Cs2KEuF6 (Fm-3m) | r2SCAN | net spin moment 0.60 μB per atom
C2H6ClN5 (P212121, #19) | r²SCAN+rVV10 | conduction-band density-of-states effective mass 13 m₀ | effective conduction band density of states (300 K) 1.2e+21 cm⁻³ | CB1–CB2 separation 0.00 eV | hole effective mass 6.7 m₀ | hole density-of-states effective mass 7.0 m₀ | effective density of states in the valence band at 300 K 4.6e+20 cm⁻³
La2CoF8 (C2/m) | r²SCAN+U | B/G ratio 3.50 | speed of longitudinal sound waves 4.89 km/s | sound velocity vT (shear mode) 2.22 km/s | vm 2.51 km/s | characteristic Debye temperature Θ 301 K | glass limit of κ_lat 0.84 W m-1 K-1
dicalcium germanide (Fm-3m, #225) | r²SCAN shifted to the HSE06 gap | static refractive index n(0) 3.16 | high-frequency relative permittivity 9.99 | refractive index at a wavelength of 589 nm 2.99 | direct optical absorption onset E_onset at 1 μm⁻¹ 1.08 eV | calculated E_onset − Eg 0.05 eV | direct optical absorption onset E_onset at 10 μm⁻¹ 1.40 eV